When SrPdSb (space group I41md) is calculated with r2SCAN+rVV10, the R at λ = 450 nm is 41 %, the R at λ = 550 nm is 42 %, the R at λ = 633 nm is 47 % and the R at λ = 650 nm is 46 %.
When Mg₃Sr₂ (space group Cmce) is calculated with DFT (r2SCAN), the R at λ = 450 nm is 61 %, the R at λ = 550 nm is 71 %, the R at λ = 633 nm is 77 % and the R at λ = 650 nm is 78 %.
When Ga₅Ag (space group Cmmm) is calculated with DFT (r2SCAN), the R at λ = 450 nm is 89 %, the R at λ = 550 nm is 89 %, the R at λ = 633 nm is 89 % and the R at λ = 650 nm is 89 %.
We ran DFT (r2SCAN) on Pd₂USi₂ (space group I4/mmm) and found that its R at λ = 450 nm is 46 %, its R at λ = 550 nm is 48 %, its R at λ = 633 nm is 54 % and its R at λ = 650 nm is 55 %.
We ran DFT (r2SCAN) on TaNb2Au (space group Cmmm) and found that its R at λ = 450 nm is 56 %, its R at λ = 550 nm is 59 %, its R at λ = 633 nm is 65 % and its R at λ = 650 nm is 67 %.
When Al₃Pd₁₂W (space group P4/mmm) is calculated with DFT (r2SCAN), the R at λ = 450 nm is 61 %, the R at λ = 550 nm is 61 %, the R at λ = 633 nm is 65 % and the R at λ = 650 nm is 65 %.
When Zn₉LaSr₂ (space group R-3m) is calculated with DFT (r2SCAN), the R at λ = 450 nm is 59 %, the R at λ = 550 nm is 68 %, the R at λ = 633 nm is 73 % and the R at λ = 650 nm is 74 %.
When LaAsTe (space group P4/nmm) is calculated with r2SCAN+rVV10, the R at λ = 450 nm is 26 %, the R at λ = 550 nm is 20 %, the R at λ = 633 nm is 41 % and the R at λ = 650 nm is 43 %.
We ran DFT (r2SCAN) on Ca2Cu2Sn3 (space group C2/m) and found that its R at λ = 450 nm is 56 %, its R at λ = 550 nm is 57 %, its R at λ = 633 nm is 61 % and its R at λ = 650 nm is 61 %.
When Pt2IrTe6 (space group P-31m) is calculated with r2SCAN+rVV10, the R at λ = 450 nm is 55 %, the R at λ = 550 nm is 56 %, the R at λ = 633 nm is 54 % and the R at λ = 650 nm is 54 %.
When Au₂Ag₄Ba₃ (space group C2/m) is calculated with DFT (r2SCAN), the R at λ = 450 nm is 49 %, the R at λ = 550 nm is 54 %, the R at λ = 633 nm is 56 % and the R at λ = 650 nm is 56 %.
We ran r2SCAN+rVV10 on AgKSbSe₃ (space group P2₁/m) and found that its R at λ = 450 nm is 34 %, its R at λ = 550 nm is 27 %, its R at λ = 633 nm is 22 % and its R at λ = 650 nm is 22 %.
When Ga₂Mg₂Ca₂Sr (space group R-3m) is calculated with DFT (r2SCAN), the R at λ = 450 nm is 53 %, the R at λ = 550 nm is 55 %, the R at λ = 633 nm is 57 % and the R at λ = 650 nm is 59 %.
When Ag₂RbCs₂F₇ (space group I4/mmm) is calculated with DFT (r2SCAN), the R at λ = 450 nm is 0.0 %, the R at λ = 550 nm is 10 %, the R at λ = 633 nm is 44 % and the R at λ = 650 nm is 51 %.
We ran DFT (r2SCAN) on Zn₃NiZr₂ (space group P6₃/mmc) and found that its R at λ = 450 nm is 51 %, its R at λ = 550 nm is 52 %, its R at λ = 633 nm is 58 % and its R at λ = 650 nm is 59 %.
We ran r2SCAN+rVV10 on YCaSr₂Te₄ (space group P2/m) and found that its R at λ = 450 nm is 21 %, its R at λ = 550 nm is 16 %, its R at λ = 633 nm is 13 % and its R at λ = 650 nm is 12 %.
We ran DFT (r2SCAN) on Zn₅Hf₃ (space group Cmcm) and found that its R at λ = 450 nm is 44 %, its R at λ = 550 nm is 49 %, its R at λ = 633 nm is 59 % and its R at λ = 650 nm is 60 %.
When Ga₂Pd₈Sc (space group C2/m) is calculated with DFT (r2SCAN), the R at λ = 450 nm is 54 %, the R at λ = 550 nm is 55 %, the R at λ = 633 nm is 58 % and the R at λ = 650 nm is 59 %.
We ran r2SCAN+rVV10 on Ni₂MgCa₃ (space group C2/m) and found that its R at λ = 450 nm is 48 %, its R at λ = 550 nm is 52 %, its R at λ = 633 nm is 56 % and its R at λ = 650 nm is 57 %.
We ran DFT (r2SCAN) on Cu₂Ni₅Fe (space group I4/mmm) and found that its R at λ = 450 nm is 64 %, its R at λ = 550 nm is 68 %, its R at λ = 633 nm is 71 % and its R at λ = 650 nm is 70 %.
When RuHf₆Si₂ (space group P-62m) is calculated with DFT (r2SCAN), the R at λ = 450 nm is 51 %, the R at λ = 550 nm is 50 %, the R at λ = 633 nm is 54 % and the R at λ = 650 nm is 55 %.
We ran DFT (r2SCAN) on Ag₇Sb (space group Fm-3m) and found that its R at λ = 450 nm is 69 %, its R at λ = 550 nm is 77 %, its R at λ = 633 nm is 82 % and its R at λ = 650 nm is 82 %.
We ran DFT (r2SCAN) on SnHoGe (space group Cmcm) and found that its R at λ = 450 nm is 48 %, its R at λ = 550 nm is 49 %, its R at λ = 633 nm is 56 % and its R at λ = 650 nm is 55 %.
We ran DFT (r2SCAN) on La4Ag2Au3 (space group C2/m) and found that its R at λ = 450 nm is 48 %, its R at λ = 550 nm is 58 %, its R at λ = 633 nm is 65 % and its R at λ = 650 nm is 65 %.
When Au₃AgY (space group P2₁/m) is calculated with DFT (r2SCAN), the R at λ = 450 nm is 48 %, the R at λ = 550 nm is 57 %, the R at λ = 633 nm is 60 % and the R at λ = 650 nm is 62 %.
When BaMgAs2 (space group Fmm2) is calculated with r2SCAN+rVV10, the R at λ = 450 nm is 32 %, the R at λ = 550 nm is 27 %, the R at λ = 633 nm is 30 % and the R at λ = 650 nm is 31 %.
When La₄BaTe₅ (space group C2/m) is calculated with r2SCAN+rVV10, the R at λ = 450 nm is 16 %, the R at λ = 550 nm is 12 %, the R at λ = 633 nm is 22 % and the R at λ = 650 nm is 24 %.
When Au₈Cu₂Ge (space group Immm) is calculated with DFT (r2SCAN), the R at λ = 450 nm is 54 %, the R at λ = 550 nm is 67 %, the R at λ = 633 nm is 71 % and the R at λ = 650 nm is 72 %.
We ran DFT (r2SCAN) on TaRhPt2 (space group I4/mmm) and found that its R at λ = 450 nm is 57 %, its R at λ = 550 nm is 52 %, its R at λ = 633 nm is 49 % and its R at λ = 650 nm is 50 %.
When Ca2Ir2ZnIn3 (space group Cm) is calculated with DFT (r2SCAN), the R at λ = 450 nm is 46 %, the R at λ = 550 nm is 54 %, the R at λ = 633 nm is 55 % and the R at λ = 650 nm is 55 %.
When BaZr4Te8 (space group R-3m) is calculated with r2SCAN+rVV10, the R at λ = 450 nm is 22 %, the R at λ = 550 nm is 19 %, the R at λ = 633 nm is 32 % and the R at λ = 650 nm is 34 %.
When Cu₉Pd₂Rh (space group P4/mmm) is calculated with DFT (r2SCAN), the R at λ = 450 nm is 56 %, the R at λ = 550 nm is 60 %, the R at λ = 633 nm is 64 % and the R at λ = 650 nm is 64 %.